Simulation summary

We ran r2SCAN+rVV10 on a (120)-oriented surface of Sr4Mg2WTeO12 (P-1) and found that its E_surf is 1.50 J/m2.
When a (0001)-oriented surface of K3Si2C12 (P-3m1) is calculated with r2SCAN meta-GGA, the E_surf is 0.16 J/m2.
When the (100) surface of MgNi14In4SbN4 (P21/m) (no spin) is calculated with r2SCAN meta-GGA, the E_surf is 1.01 J/m2.
We ran r2SCAN+rVV10 on a (101)-oriented surface of CsCuAl2Te4 (Ima2) and found that its E_surf is 0.30 J/m2.
When a (110)-oriented surface of MnCoB2 (Amm2) is calculated with r2SCAN meta-GGA, the E_surf is 2.09 J/m2.
When a (110)-oriented surface of Bi12RhTa2ReO28 (P1) is calculated with r2SCAN meta-GGA (remark: perhaps lowered by a distortion), the E_surf is 0.51 J/m2.
We ran r2SCAN+rVV10 on the (001) surface of Ca2Sn5Te8 (P4/mmm) and found that its E_surf is 0.28 J/m2.
We ran r2SCAN meta-GGA on a (110)-oriented surface of Nb2V2N5 (I41/a) and found that its E_surf is 1.35 J/m2.